Simulation summary

Q: What does r²SCAN+rVV10 give for BaBiCu₂Sb (P4/nmm, tetragonal)?
A: The mean ε2 over 800–2500 nm (interband only, no Drude term) is 15.

Q: What does r2SCAN give for B₂Ru₅TiZr₂ (P4/mbm, tetragonal)?
A: The mean ε2 over 800–2500 nm (interband only, no Drude term) is 24.